First-principles data

GGA-PBE run on Sn2GeSeTe2 (space group P3m1), (11-20) face, 4.3 Å film finished: average nearest-neighbor distance ⟨dNN⟩ = 2.787 Å, extent of the slab's atomic coordinates along the surface normal = 2.095 Å, minimum nearest-neighbour distance = 2.581 Å
GGA-PBEsol run on GeSb2Te4 (space group R-3m), (10-11) face, 7.3 Å film finished: average nearest-neighbor distance ⟨dNN⟩ = 2.817 Å, extent of the slab's atomic coordinates along the surface normal = 8.036 Å, minimum nearest-neighbour distance = 2.709 Å